MeCHO adsorbed on Si(100)-(2×1), with one OH and one H on each dimer, and every OH on the same side of the row (coverage 0.85 per nm², reacted: its O on 1 Si, 1 of its C on 1 Si, inserted into a surface bond, and in the surface 1 Si-Si bond opened) was studied in RPBE-D3//r2SCAN+rVV10 (remark: not checked against measurements; other products may be lower), where its reactive adsorption energy from the gas (negative if exothermic) equals -1.31 eV.
H2O adsorbed on dried amorphous SiO2, with strained, exposed Si and 1.4 free OH per nm² (coverage 0.69 per nm², reacted: split into OH (on Si) and H (on O), 1 O-H bond opened) was studied in rev-vdW-DF2//r2SCAN+rVV10 (remark: the same calculation in r2SCAN+rVV10 missed its lab check; one small patch, and a learned potential made the glass; the surface is metastable, as it has a lower form; other products may be lower), where its reactive adsorption energy from the gas (negative if exothermic) equals -1.75 eV.